Calculated properties

rocksalt MgO, nitrogen diffusing interstitially, singly negative / r²SCAN / 3D migration energy barrier E_m: 1.26 eV